Task: estimate the HSE06 result for an O-vacancy–2H complex near the interface of an orthorhombic Hf0.5Zr0.5O2(100) layer on amorphous SiO2 (d = 3.0 Å from interface 1, in the o-Hf0.5Zr0.5O2 region) (remark: one site in one model; this method missed its lab check).
Answer: isotropic Zr-91 hyperfine coupling constant of the atom with the largest spin density, charge state +1 83.7 MHz

Task: estimate the HSE06 result for O vacancy with 2 added H atoms near the amorphous ZrO2/amorphous SiO2 interface (a-ZrO2 side of interface 1, d = 0.3 Å) (remark: one site in one model; the passivant doesn't stay bonded at the defect; the defect moves or rebonds away from this site; this method missed its lab check).
Answer: isotropic Zr-91 hyperfine coupling constant of the atom with the largest spin density, charge state +3 77.7 MHz

Task: estimate the HSE06 result for near-interfacial H_i defect in an a-ZrO2/a-Al2O3 stack (0.3 Å from interface 2 in a-Al2O3, bonded to 1 O for q = +1 and to 2 Zr for q = -1) (remark: one site in one model; the H stays a proton, with its electrons on the stack's own atoms; this method missed its lab check).
Answer: isotropic Zr-91 hyperfine coupling constant of the atom with the largest spin density, charge state 0 -31.8 MHz